Relaxed structures from a DFT study of the reaction N2H4* → 2 NH2* on Ir(111) precovered with 3.1 acac per nm²

They can include metastable forms and reference structures, such as a clean host or a free molecule. Learned potentials proposed many of the starting structures, and made any amorphous part.

A slab (C25H35Ir150O10), relaxed in rev-vdW-DF2 with the first 100 atoms held:
220
Lattice="13.643 0 0 -6.8215 11.8152 0 0 0 30" pbc="T T F"
Ir 1.364 0.788 6
Ir 4.093 0.788 6
Ir 6.821 0.788 6
Ir 9.55 0.788 6
Ir 12.279 0.788 6
Ir 0 3.151 6
Ir 2.729 3.151 6
Ir 5.457 3.151 6
Ir 8.186 3.151 6
Ir 10.914 3.151 6
Ir -1.364 5.514 6
Ir 1.364 5.514 6
Ir 4.093 5.514 6
Ir 6.822 5.514 6
Ir 9.55 5.514 6
Ir -2.729 7.877 6
Ir 0 7.877 6
Ir 2.729 7.877 6
Ir 5.457 7.877 6
Ir 8.186 7.877 6
Ir -4.093 10.24 6
Ir -1.364 10.24 6
Ir 1.364 10.24 6
Ir 4.093 10.24 6
Ir 6.822 10.24 6
Ir 0 0 8.228
Ir 2.729 0 8.228
Ir 5.457 0 8.228
Ir 8.186 0 8.228
Ir 10.914 0 8.228
Ir -1.364 2.363 8.228
Ir 1.364 2.363 8.228
Ir 4.093 2.363 8.228
Ir 6.822 2.363 8.228
Ir 9.55 2.363 8.228
Ir -2.729 4.726 8.228
Ir 0 4.726 8.228
Ir 2.729 4.726 8.228
Ir 5.457 4.726 8.228
Ir 8.186 4.726 8.228
Ir -4.093 7.089 8.228
Ir -1.364 7.089 8.228
Ir 1.364 7.089 8.228
Ir 4.093 7.089 8.228
Ir 6.821 7.089 8.228
Ir -5.457 9.452 8.228
Ir -2.729 9.452 8.228
Ir 0 9.452 8.228
Ir 2.729 9.452 8.228
Ir 5.457 9.452 8.228
Ir 0 1.575 10.456
Ir 2.729 1.575 10.456
Ir 5.457 1.575 10.456
Ir 8.186 1.575 10.456
Ir 10.914 1.575 10.456
Ir -1.364 3.938 10.456
Ir 1.364 3.938 10.456
Ir 4.093 3.938 10.456
Ir 6.822 3.938 10.456
Ir 9.55 3.938 10.456
Ir -2.729 6.301 10.456
Ir 0 6.301 10.456
Ir 2.729 6.301 10.456
Ir 5.457 6.301 10.456
Ir 8.186 6.301 10.456
Ir -4.093 8.665 10.456
Ir -1.364 8.665 10.456
Ir 1.364 8.665 10.456
Ir 4.093 8.665 10.456
Ir 6.821 8.665 10.456
Ir -5.457 11.027 10.456
Ir -2.729 11.027 10.456
Ir 0 11.027 10.456
Ir 2.729 11.027 10.456
Ir 5.457 11.027 10.456
Ir 1.364 0.788 12.684
Ir 4.093 0.788 12.684
Ir 6.821 0.788 12.684
Ir 9.55 0.788 12.684
Ir 12.279 0.788 12.684
Ir 0 3.151 12.684
Ir 2.729 3.151 12.684
Ir 5.457 3.151 12.684
Ir 8.186 3.151 12.684
Ir 10.914 3.151 12.684
Ir -1.364 5.514 12.684
Ir 1.364 5.514 12.684
Ir 4.093 5.514 12.684
Ir 6.822 5.514 12.684
Ir 9.55 5.514 12.684
Ir -2.729 7.877 12.684
Ir 0 7.877 12.684
Ir 2.729 7.877 12.684
Ir 5.457 7.877 12.684
Ir 8.186 7.877 12.684
Ir -4.093 10.24 12.684
Ir -1.364 10.24 12.684
Ir 1.364 10.24 12.684
Ir 4.093 10.24 12.684
Ir 6.822 10.24 12.684
Ir 2.707 0.006 14.9
Ir 5.464 0.001 14.89
Ir 8.192 0.009 14.886
Ir 1.36 2.357 14.905
Ir 4.08 2.365 14.908
Ir 6.832 2.364 14.9
Ir 9.557 2.363 14.933
Ir 12.266 2.353 14.941
Ir -2.715 4.718 14.947
Ir 0.014 4.707 14.931
Ir 2.738 4.716 14.921
Ir 5.461 4.735 14.897
Ir 8.204 4.729 14.896
Ir -1.367 7.076 14.881
Ir 1.377 7.082 14.886
Ir 4.108 7.082 14.902
Ir 9.544 7.076 14.893
Ir -2.745 9.444 14.895
Ir 8.178 9.437 14.94
Ir 0.001 9.471 14.888
Ir 2.747 9.459 14.915
Ir 4.092 11.809 14.938
Ir 6.819 11.79 14.934
Ir 6.823 7.089 14.959
Ir 5.451 9.436 14.95
Ir 5.444 1.565 17.05
Ir 6.834 3.931 17.035
Ir 1.333 8.642 17.029
Ir -1.351 8.668 17.036
Ir -2.733 11.075 17.041
Ir -0.005 1.579 17.095
Ir 10.9 1.551 17.111
Ir 4.129 3.92 17.089
Ir 9.559 3.935 17.123
Ir -1.336 3.957 17.131
Ir 1.415 4.001 17.116
Ir 0 6.332 17.06
Ir 8.196 6.272 17.146
Ir -4.041 8.678 17.064
Ir 4.051 8.678 17.102
Ir -5.442 11.039 17.108
Ir -0.054 11.007 17.082
Ir 5.437 11.027 17.129
Ir 2.696 1.591 17.229
Ir 8.157 1.594 17.159
Ir 2.736 6.346 17.165
Ir 5.472 6.268 17.17
Ir -2.703 6.35 17.181
Ir 6.823 8.671 17.186
Ir 2.63 11.011 17.188
O -3.674 8.326 19.032
O 0.354 10.906 19.04
C 0.316 1.764 19.144
O 1.75 3.616 19.082
C 3.449 6.902 19.11
C -3.413 6.964 19.104
O 3.719 8.262 19.059
C 1.658 11.319 19.141
C 8.475 1.084 19.189
O 10.821 1.535 19.21
C 1.795 2.228 19.158
O -1.132 3.734 19.236
O 4.399 3.866 19.169
O 9.39 3.96 19.238
C 4.854 6.204 19.21
C 8.824 6.272 19.189
O -5.171 10.773 19.185
C 6.884 8.97 19.304
O 5.342 10.829 19.263
H 0.186 0.806 19.67
H 7.603 1.382 19.797
C 9.725 1.493 19.828
C -0.502 2.822 19.815
C 4.761 4.88 19.813
C 8.883 4.966 19.808
H 5.476 6.847 19.849
H 8.185 6.925 19.794
C -5.575 9.76 19.809
H 6.855 8.021 19.856
C 5.796 9.832 19.872
H 1.526 7.175 20.038
H -1.523 7.267 20.079
H 3.702 1.98 20.159
H 2.178 5.524 20.209
C 2.443 6.591 20.208
C -2.437 6.676 20.233
H 2.25 9.53 20.155
C 2.65 1.716 20.309
H -2.16 5.612 20.263
C 2.295 10.613 20.314
H 2.561 0.627 20.385
H 3.342 10.905 20.425
C 8.433 4.797 21.234
H 2.857 6.873 21.198
H -2.881 6.973 21.204
C -5.003 9.558 21.186
H -3.934 9.802 21.165
H 1.735 10.865 21.235
C 9.812 1.697 21.318
H 2.313 2.174 21.26
C -0.505 2.862 21.318
C 4.966 4.666 21.289
H 4.376 9.095 21.265
C 5.35 9.605 21.294
H 7.977 3.812 21.396
H 10.22 2.695 21.525
H 5.528 3.739 21.469
H 7.731 5.588 21.52
H 8.504 8.527 21.537
H 10.509 0.96 21.742
H -0.664 1.858 21.735
H 0.488 3.207 21.652
H -1.262 3.563 21.691
H 8.837 1.587 21.806
H 3.972 4.541 21.752
H 5.463 5.517 21.769
H 6.057 8.977 21.848
H 5.218 10.565 21.815
H 9.313 4.881 21.895
H -5.504 10.239 21.898
